formula & space group & case & theory & remark & result \\
\hline
amorphous SiO$_2$ film surface with an areal OH density of 4.1/nm² & - & full inhibitor layer of hexamethyldisilazane (bound by SiMe3(NHSiMe3) + H* → SiC3H9* + SiC3H11N), 1.45 nm² surface unit cell, packing density 2.8 molecules/nm² & HSE06-D3(BJ)//r2SCAN+rVV10 & r2SCAN+rVV10 missed its lab check on layers' densities and losses; one patch of a glass that a learned potential made; the slab has a lower form & average reaction energy per molecule -0.74 eV; ΔE$_{rxn}$ for re-adsorbing the most weakly bound molecule -0.47 eV \\
heavily doped Ge (Fd-3m) with Sb substituting for 1.85% of the host atoms (8.1×10²⁰ cm⁻³) & - & neutral dopants on a regular lattice, r2SCAN cell of the dopant-free crystal, SOC off, L valley used for the CBM & TASK on r2SCAN geometries & the same calculation in HSE06 missed its lab check; the band edge that is followed isn't the host's outermost in this method & theoretical band gap change of the undoped host at the same electron concentration in a jellium background -0.014 eV \\
bixbyite In2O3 & Ia-3 & S migration by the interstitial mechanism, path: the lowest for long-range travel, charge +2 & DFT (r2SCAN) & not checked against measurements & barrier height for migration 1.45 eV \\
Si–N bond cleavage by aqueous OH⁻ in the silicon nitride cluster model Si(NH$_2$)F$_2$-N(SiH$_3$)$_2$ & - & 3 additional explicit H₂O, etchant at 1 mol L⁻¹, associative reaction path & r2SCAN-D4/SMD//B3LYP-D4 & this method missed its lab check & ΔG(separated reactants → reactant complex) at 25 °C 26.9 kJ/mol; Gibbs energy of activation for TS1 measured from the separated reactants (Si-O formation and H transfer, 25 °C) 43.2 kJ/mol; Gibbs free energy at 25 °C of adduct intermediate Int1 referenced to the infinitely separated reactants -50.8 kJ/mol; Gibbs free energy of TS2 (2 H transfers) relative to the separated reactants at 25 °C -22.1 kJ/mol; ΔG(IM2) relative to isolated reactants (adduct, T = 25 °C) -21.6 kJ/mol; Gibbs free energy change from the separate reactants to transition state 3 (forming the Si–O bond and transferring H) at 25 °C 5.8 kJ/mol \\
interstitial H near SiO$_2$ on polar GaN faces & - & in a-SiO$_2$, 0.1 Å from the SiO$_2$/GaN(000$\bar{1}$) interface (N face, interface 2), bound to 1 N for q = +1 and 1 Si for q = -1 & TASK & one site in one model; a metastable level in HSE06; the H stays a proton, with its electrons on the stack's own atoms; the same calculation in HSE06 missed its lab check & (0/-1) charge transition level above the VBM of GaN 2.22 eV \\
low-density amorphous InGaZnO$_4$ (5.24 g/cm³) & - & Ga atom (neighbours O at 1.85, 1.87, 1.96 and 2.11 Å; H at 1.61 Å; nearest metal Ga at 2.72 Å; 1.61 Å from the defect) at interstitial H (charge -1; as H on metal; nearest metals Ga at 1.6 Å, Ga at 1.8 Å, Ga at 2.6 Å, Zn at 2.7 Å and Zn at 3.4 Å) & HSE06 on r2SCAN geometries & such values missed their lab check; a learned potential made the glass; usually not the lowest form at this charge & ⁷¹Ga C_Q -23.1 MHz; electric field gradient asymmetry parameter 0.22 \\
thermal ALD of Mo on Mo(110) from Mo(acac)3, then H2O & - & doses: 10 Pa for 2 s then 100 Pa for 10 s, with 5 s purges, acac: acetylacetonate & a mean-field microkinetic model on rev-vdW-DF2 (worse than guessing on published processes) & this model missed its lab check; the precursor already loosens a ligand as it lands; the model has no sink for the precursor's carbon, so any that stays limits growth; saturation is unsure, as dense layers rebuild the surface; no growth of Mo, with solid MoC favoured; that may be false, as this functional puts deposition too far uphill & net GPC (Mo, 300 °C) 0.0077 atoms/nm² \\
adsorbed CH$_3$Br on Al-terminated Al$_3$Ti(110) & - & - & RPBE//rev-vdW-DF2 & the same calculation in rev-vdW-DF2 missed its lab check & surface binding energy of the adsorbate, E$_b$ (negative if bound) 0.02 eV; formation energy relative to CH$_4$(g), HBr(g) and H$_2$(g) 0.86 eV \\